First-principles data

crystal	space group	method	surface energy [J/m^2]
(010)-oriented TlPd3Fe surface	Cmmm, No. 65	r2SCAN meta-GGA	0.62
(011)-oriented Ir2La2O7 surface	Imma, No. 74	r2SCAN meta-GGA	1.23